Calculations on IrPd$_3$Pt$_4$ (#139) with r2SCAN meta-GGA yield a mean Bader atomic volume of iridium of 15.1 Å³, a mean Bader atomic volume of palladium of 13.7 Å³ and a mean Bader atomic volume of platinum of 15.8 Å³.
Calculations on Ca$_2$CrAsO$_6$ (#11) with r2SCAN+U yield a mean Bader atomic volume of calcium of 10.9 Å³, a mean Bader atomic volume of chromium of 7.6 Å³, a mean Bader atomic volume of arsenic of 5.9 Å³ and a mean Bader atomic volume of oxygen of 11.7 Å³.